Simulation summary

With r²SCAN+rVV10, we obtain for one Ne atom in vitreous LaAlO3 (at one cell's bottleneck, in a ring of 2 Al, 2 La and 4 O atoms, centred 1.35 Å from the nearest atom of the undisturbed glass, closest contact Ne to O 2.32 Å) (remark: a learned potential made the glass; bonds of the glass change; the top is approximate, as no saddle converged) a diffusion jump length λ of 3.8 angstrom, a largest net host-atom displacement for the hop across the barrier of 0.3 angstrom, a barrier height of that single hop above the higher of its two minima, at coarser numerical settings of 1.03 eV and a diffusion barrier of that individual hop from its more stable site, with coarser settings of 1.63 eV. With r²SCAN+rVV10, we obtain for one CO2 molecule in vitreous TiSi2O6 (at one cell's bottleneck, in a ring of 3 Ti, 5 Si and 8 O atoms, centred 2.22 Å from the nearest atom of the undisturbed glass, closest contact O to O 2.50 Å) (remark: a learned potential made the glass; bonds of the glass change; for the intact gas, which may also react with the glass; counted from a lower form of the glass) a diffusion jump length λ of 4.7 angstrom, a largest net host-atom displacement for the hop across the barrier of 0.6 angstrom, a barrier height of that single hop above the higher of its two minima, at coarser numerical settings of 0.53 eV and a diffusion barrier of that individual hop from its more stable site, with coarser settings of 1.52 eV. With r²SCAN+rVV10, we obtain for one NH3 molecule in vitreous As2Se3 (one amorphous cell, at the diffusion path's bottleneck, nearest atom 2.41 Å from its center in the gas-free matrix, minimum penetrant–matrix distance H–Se 2.35 Å) (remark: a learned potential made the glass; a lower path may be missing) a diffusion jump length λ of 3.0 angstrom, a largest net host-atom displacement for the hop across the barrier of 1.7 angstrom, a barrier height of that single hop above the higher of its two minima, at coarser numerical settings of 0.19 eV and a diffusion barrier of that individual hop from its more stable site, with coarser settings of 0.54 eV.